DFT results

Crystal, Symmetry, Functional, DOS within ~0.4 eV of E_F [states/eV per atom], Spin polarisation near the Fermi level [%], Largest on-site spin moment [μB]
tetragonal NiCo5Fe4Ru2, I4/mmm, r2SCAN, 0.991, -40.95, 2.879